{"formula": "free-standing wurtzite (P6_3mc) GaN(0001) slab with 7 cation layers", "case": "2×2 cell (35 Å²), OH⁻ on the +P face and H⁺ on the −P face, 3 each, 1 Al-for-Ga substitution(s) in the middle layers", "xc": "one-shot HSE06 on r2SCAN+rVV10 orbitals and geometries", "remark": "not checked against measurements; sensitive to the arrangement of H; the k-mesh can miss a band edge", "ionization potential of the positively poled surface [eV]": 5.71, "IP on the negative side of the polarization [eV]": 4.70, "electron affinity (EA) on the face with positive polarisation charge [eV]": 2.62, "electron affinity E_vac − EC on the side with negative bound polarization charge [eV]": 1.61, "calculated bandgap energy (counting any surface states) [eV]": 3.09}
{"formula": "thermal ALD of MoSi2 on Si-terminated hexagonal MoSi2(10-11) from MoO2Br2, then SiH3N(CH3)2", "case": "doses: 10 Pa for 2 s then 100 Pa for 10 s, with 5 s purges", "xc": "a mean-field microkinetic model on RPBE//rev-vdW-DF2 (worse than guessing on published processes)", "remark": "this model missed its lab check; some by-products' volatility is assumed; saturation is unsure, as dense layers rebuild the surface; no growth of MoSi2, with solid SiO2 favoured; that may be false, as this functional puts deposition too far uphill", "net Mo loading per cycle at T = 400 °C [atoms/nm²]": 0.00, "net Si loading per cycle at T = 400 °C [atoms/nm²]": 0.00}